Boltzmann equation in the hybrid HSE06 predicts that MnGeO4 in Cmmm, #65 (temperature: 300) has a mean width of the phonons, as a share of their frequency, at 300 K by the Boltzmann equation in HSE06 of 0.79 % and a share of the lattice thermal conductivity that is tunnelling between modes at 300 K by the Boltzmann equation in HSE06 of 0.53 %.
Boltzmann equation in the hybrid HSE06 predicts that Cr2S3 (chromium(III) sulfide) in R-3c, #167 (temperature: 300) has a mean width of the phonons, as a share of their frequency, at 300 K by the Boltzmann equation in HSE06 of 0.31 % and a share of the lattice thermal conductivity that is tunnelling between modes at 300 K by the Boltzmann equation in HSE06 of 0.66 %.
Boltzmann equation in the hybrid HSE06 gives SrV4O9 in P4/n (temperature: 300) a mean width of the phonons, as a share of their frequency, at 300 K by the Boltzmann equation in HSE06 of 1.39 % and a share of the lattice thermal conductivity that is tunnelling between modes at 300 K by the Boltzmann equation in HSE06 of 6.25 %.
Boltzmann equation in the hybrid HSE06 predicts that the magnesium vanadium oxide Mg4VO5 in P-3m1, #164 (temperature: 300) has a mean width of the phonons, as a share of their frequency, at 300 K by the Boltzmann equation in HSE06 of 0.98 % and a share of the lattice thermal conductivity that is tunnelling between modes at 300 K by the Boltzmann equation in HSE06 of 2.57 %.
Boltzmann equation in the hybrid HSE06 predicts that the nickel tantalum oxide NiTaO4 in I41md, #109 (temperature: 300) has a mean width of the phonons, as a share of their frequency, at 300 K by the Boltzmann equation in HSE06 of 1.54 %.
Boltzmann equation in the hybrid HSE06 predicts that the thallium silver sulfide TlAgS in Pnma, #62 (temperature: 300) has a mean width of the phonons, as a share of their frequency, at 300 K by the Boltzmann equation in HSE06 of 11.21 %.
Boltzmann equation in the hybrid HSE06 predicts that the potassium strontium iodide K6SrI8 in Fm-3m, #225 (temperature: 300) has a mean width of the phonons, as a share of their frequency, at 300 K by the Boltzmann equation in HSE06 of 8.48 %.
Boltzmann equation in the hybrid HSE06 gives Ca2CuTeO6 in P-1 (temperature: 300) a mean width of the phonons, as a share of their frequency, at 300 K by the Boltzmann equation in HSE06 of 2.65 % and a share of the lattice thermal conductivity that is tunnelling between modes at 300 K by the Boltzmann equation in HSE06 of 14.55 %.